Simulation summary

r2SCAN + SOC run on trigonal Ti4Co2Pt3 in No. 164 finished: magnetic anisotropy constant = 0.19 MJ/m³, magnetic anisotropy energy = 0.078 meV per magnetic atom